SiHF adsorbed on silicon-terminated C54-TiSi₂(111) after deposition of 17.6 at./nm² of silicon, periodic surface cell of 1.36 square nanometres / rev-vdW-DF2 (remark: the surface itself rearranges; the layer rearranges into a lower form than its reference; the layer has a lower arrangement that the search missed; the search may have missed a lower arrangement of the layer) / d_min(Si_ads-Si_surf): 2.36 Å / F–Si bond length in the adsorbate: 1.62 Å / Si–H bond length in the adsorbate: 1.50 Å